First-principles data

Calculations on MgZnSe2 [P3m1] with PBEsol yield a theoretical energy band gap of 1.57 eV. Calculations on W2MoNbSe8 [P3m1] (at 4 GPa) with LDA yield a theoretical energy band gap of 0.00 eV.